When a vacancy of Hf next to a vacancy of O in monoclinic HfO2 (space group P21/c) (charge -1, spin 1/2, on the O site with 3 Hf at a mean 2.08 Å, about C1 symmetry, nucleus: O with 2 Hf at 2.12 to 2.19 Å, with the most spin) is calculated with PBEsol on HSE06 geometries (remark: this charge is never the stable one), the ¹⁷O Fermi contact term is -27.5 MHz, the ¹⁷O axial hyperfine parameter b with A∥ = a + 2b is -104 MHz, the ¹⁷O C$_Q$ is -11.8 MHz and the net spin within the atom's Voronoi cell is 0.715 electrons. We ran DD-PBE0 on HSE06 geometries on the hydrogen-fluorine pair (H$_{\mathrm{i}}$–F$_{\mathrm{O}}$) in α-quartz silicon dioxide (space group P3$_2$21) (charge -1, spin 1/2, about C1 symmetry, nucleus: O with 2 Si at 1.59 to 1.68 Å, 3.62 Å from the atom with the most spin) (remark: this charge is never the stable one) and found that its ¹⁷O Fermi contact term is -13.4 MHz, its ¹⁷O axial hyperfine parameter b with A∥ = a + 2b is -2.79 MHz, its ¹⁷O C$_Q$ is -5.61 MHz and its net spin within the atom's Voronoi cell is 0.022 electrons. When Al on Zn's site next to interstitial O in InGaZnO4 (space group P2/m) (Ga and Zn ordered in rows, charge 0, spin 1/2, about C1 symmetry, nucleus: O with 1 Al at 1.82 Å, 1 Ga at 1.82 Å, 1 O at 2.05 Å and 1 Zn at 2.24 Å, part of the defect, 2.05 Å from the atom with the most spin) is calculated with r2SCAN on HSE06 geometries (remark: this charge is never the stable one; in a test radical the isotropic part was over 25% off the all-electron value), the ¹⁷O Fermi contact term is -101 MHz and the ¹⁷O axial hyperfine parameter b with A∥ = a + 2b is -69.5 MHz. We ran HSE on Ga on Al's site in α-Al2O3 (space group R-3c) (charge +1, spin 1/2, about C1 symmetry, nucleus: O with 4 Al at 1.89 to 2.08 Å, 2.4 Å from the atom with the most spin) and found that its ¹⁷O Fermi contact term is -35.1 MHz, its ¹⁷O axial hyperfine parameter b with A∥ = a + 2b is -49.5 MHz, its ¹⁷O C$_Q$ is -3.59 MHz, its electric field gradient asymmetry parameter is 0.37, its net spin within the atom's Voronoi cell is 0.295 electrons and its s-orbital spin population in the atom's PAW sphere is 0.007 electrons. We ran HSE on titanium on the zirconium site (TiZr) in m-zirconium dioxide (charge -2, spin 1, about C1 symmetry, nucleus: O with 3 Zr at 2.11 to 2.19 Å and 1 Ti at 2.31 Å, 2.31 Å from the atom with the most spin) and found that its ¹⁷O Fermi contact term is 1.68 MHz, its ¹⁷O axial hyperfine parameter b with A∥ = a + 2b is 0.49 MHz, its ¹⁷O C$_Q$ is -0.66 MHz, its electric field gradient asymmetry parameter is 0.76, its net spin within the atom's Voronoi cell is 0.026 electrons and its s-orbital spin population in the atom's PAW sphere is -0.001 electrons. We ran PBEsol on HSE06 geometries on the nitrogen interstitial (N$_{\mathrm{i}}$) in beta-gallium(III) oxide (space group C2/m) (charge +1, spin 1, about Cs symmetry, nucleus: O with 3 Ga at 1.84 to 1.92 Å, 2.69 Å from the atom with the most spin, mean of 2 alike) and found that its ¹⁷O Fermi contact term is -10.5 MHz, its ¹⁷O axial hyperfine parameter b with A∥ = a + 2b is -2.71 MHz, its ¹⁷O C$_Q$ is 6.71 MHz and its net spin within the atom's Voronoi cell is 0.037 electrons. We ran HSE on the hydrogen-hydrogen pair (H$_{\mathrm{i}}$–H$_{\mathrm{i}}$) in rutile titania (space group P4$_2$/mnm) (charge +1, spin 1/2, about C1 symmetry, nucleus: O with 3 Ti at 1.89 to 2.04 Å, 2.04 Å from the atom with the most spin) (remark: this charge is never the stable one) and found that its ¹⁷O Fermi contact term is 5.59 MHz, its ¹⁷O axial hyperfine parameter b with A∥ = a + 2b is -2.38 MHz, its ¹⁷O C$_Q$ is 1.37 MHz, its electric field gradient asymmetry parameter is 0.77, its net spin within the atom's Voronoi cell is 0.014 electrons and its s-orbital spin population in the atom's PAW sphere is -0.001 electrons. We ran r2SCAN on HSE06 geometries on a vacancy of Hf next to a vacancy of O in HfZrO4 (space group Pc) (polar orthorhombic phase, Hf and Zr in alternate (001) planes, charge -3, spin 1/2, on the O site with 2 Hf and 1 Zr at a mean 2.11 Å, about C1 symmetry, nucleus: O with 2 Hf at 2.11 to 2.24 Å and 2 Zr at 2.13 to 2.28 Å, 2.28 Å from the atom with the most spin) (remark: in a test radical the isotropic part was over 25% off the all-electron value) and found that its ¹⁷O Fermi contact term is -17.1 MHz and its ¹⁷O axial hyperfine parameter b with A∥ = a + 2b is -1.66 MHz. When copper on the silicon site (CuSi) in sinoite (disilicon dinitride oxide) (charge +1, spin 2, about C1 symmetry, nucleus: O with 1 Si at 1.61 Å and 1 Cu at 1.78 Å, 1.78 Å from the atom with the most spin) is calculated with HSE, the ¹⁷O Fermi contact term is -10.7 MHz, the ¹⁷O axial hyperfine parameter b with A∥ = a + 2b is 5.11 MHz, the net spin within the atom's Voronoi cell is 0.232 electrons, the s-orbital spin population in the atom's PAW sphere is 0.007 electrons and the p-orbital spin population in the atom's PAW sphere is 0.203 electrons.